Computed values

With r2SCAN meta-GGA, we obtain for cubic InPdPtSc (110) (F4̄3m) (6.9-Å-thick slab) a surface energy σ of 1.24 J/m². With HSE06 hybrid DFT, we obtain for tetragonal Ge₂TaTi₂ (100) (P4/mbm) (13.5-Å-thick slab) (remark: doubtful: it includes the strain energy of another functional's geometry) a surface energy σ of 2.61 J/m². Calculations on tetragonal AlSn₂Ti₅ (100) (I4/mcm) (10.5-Å-thick slab) with r2SCAN meta-GGA yield a surface energy σ of 1.82 J/m². With EAM (force field), we obtain for hexagonal Ag₃Al (112̄0) (P6̄m2) (4.3-Å-thick slab) a surface energy σ of 1.14 J/m². With r2SCAN+SOC, we obtain for the (10-11) surface of Ru4Ir (R-3m) (4.6 Å film) (remark: doubtful: it includes the strain energy of another functional's geometry) a surface energy σ of 2.98 J/m². With HSE06 hybrid DFT, we obtain for rhombohedral Ag₂Cu₂In (101̄1) (R3̄m) (10.0-Å-thick slab) (remark: doubtful: it includes the strain energy of another functional's geometry) a surface energy σ of 0.48 J/m². Calculations on rhombohedral Mg₂S₃Te₂Zn₃ (112̄0) (R3m) (6.1-Å-thick slab) with r2SCAN meta-GGA yield a surface energy σ of 0.43 J/m². With r2SCAN meta-GGA, we obtain for tetragonal Br₅Fr₂NbSe (100) (I4mm) (15.1-Å-thick slab) a surface energy σ of 0.11 J/m². With r2SCAN meta-GGA, we obtain for the (001) surface of SrAuP (P213) (13.1 Å film) a surface energy σ of 0.79 J/m². With DFT (PBEsol), we obtain for the (010) surface of Sr4SbBr5 (C2/m) (9.2 Å film) a surface energy σ of 0.40 J/m². With DFT (PBEsol), we obtain for tetragonal AgPS₄Zn (100) (I4̄) (14.2-Å-thick slab) a surface energy σ of 0.29 J/m². Calculations on tetragonal HfPd₄Zn₅ (101) (P4/mmm) (9.1-Å-thick slab) with PET-MAD-S 1.6 (machine-learned potential) yield a surface energy σ of 1.64 J/m². Calculations on the (010) surface of WMoGe2Si2 (Amm2) (4.6 Å film) with DFT (PBEsol) yield a surface energy σ of 2.11 J/m². With r2SCAN meta-GGA, we obtain for the (11-20) surface of Ba3SnN (P63/mmc) (7.6 Å film) a surface energy σ of 0.49 J/m². Calculations on tetragonal In₅Ti₂Zr (100) (I4/mmm) (8.5-Å-thick slab) with HSEsol (remark: doubtful: it includes the strain energy of another functional's geometry) yield a surface energy σ of 1.47 J/m². With PET-MAD-S 1.6 (machine-learned potential), we obtain for the (010) surface of PbSnSTe (P21/m) (8.6 Å film) a surface energy σ of 0.20 J/m². Calculations on the (010) surface of Ca6O5F (C2/m) (15.2 Å film) with DFT (PBEsol) yield a surface energy σ of 1.26 J/m². With HSE06 hybrid DFT, we obtain for monoclinic Ag₂Ba₂CaS₄ (010) (C2/m) (6.1-Å-thick slab) a surface energy σ of 0.87 J/m². With DFT-LDA, we obtain for hexagonal CoGeTi (101̄0) (P6₃mc) (10.3-Å-thick slab) (remark: doubtful: it includes the strain energy of another functional's geometry) a surface energy σ of 2.84 J/m². Calculations on the (110) surface of Sc5IrIn4 (P4/mmm) (8.9 Å film) with DFT (PBEsol) yield a surface energy σ of 1.20 J/m². Calculations on trigonal NiPt₂Ru₃ (112̄0) (P3m1) (5.4-Å-thick slab) with HSE06 hybrid DFT (remark: doubtful: it includes the strain energy of another functional's geometry) yield a surface energy σ of 2.71 J/m². Calculations on the (101̄0) surface plane of hexagonal CaO (calcia) (P6₃/mmc) (10.3-Å-thick slab) with rigid-ion Morse (force field) yield a surface energy σ of 0.69 J/m². Measurements on CaO (Fm-3m) find a mean surface energy of 1.31 J/m² (296 K, total surface energy, heat of solution). Calculations on trigonal HgTe₃Zn₂ (112̄0) (P3m1) (4.4-Å-thick slab) with DFT (PBEsol) yield a surface energy σ of 0.22 J/m². Calculations on tetragonal AuBa₂O₄ (001) (I4/mmm) (19.3-Å-thick slab) with HSE06 hybrid DFT (remark: doubtful: it includes the strain energy of another functional's geometry) yield a surface energy σ of 0.51 J/m². With HISS, we obtain for orthorhombic AgAuCa₄N₂ (010) (Amm2) (7.0-Å-thick slab) (remark: doubtful: it includes the strain energy of another functional's geometry) a surface energy σ of 1.22 J/m². Calculations on the (010) surface of Ag2Al (P21/m) (7.5 Å film) with r2SCAN+SOC (remark: doubtful: it includes the strain energy of another functional's geometry) yield a surface energy σ of 1.04 J/m². With rMS-RPBEl, we obtain for rhombohedral NiPt₂Si₄ (112̄0) (R3̄m) (9.4-Å-thick slab) (remark: doubtful: it includes the strain energy of another functional's geometry) a surface energy σ of 1.34 J/m². With DFT (PBEsol), we obtain for tetragonal Al₈Cr (001) (I4/mmm) (7.8-Å-thick slab) a surface energy σ of 1.32 J/m². With HSE06 hybrid DFT, we obtain for hexagonal CaIrSn (101̄0) (P6̄2m) (12.4-Å-thick slab) (remark: doubtful: it includes the strain energy of another functional's geometry) a surface energy σ of 1.13 J/m². With DFT (PBEsol), we obtain for the (010) surface of Na3Sr2CaSb2Bi (Amm2) (7.0 Å film) a surface energy σ of 0.67 J/m². With PET-OMat-S (machine-learned potential), we obtain for tetragonal Cu₂GeMgSe₄ (100) (I4̄2m) (11.4-Å-thick slab) a surface energy σ of 0.63 J/m². With BEEF-vdW, we obtain for tetragonal CuGaPd (100) (I4mm) (7.7-Å-thick slab) (remark: doubtful: it includes the strain energy of another functional's geometry) a surface energy σ of 1.22 J/m².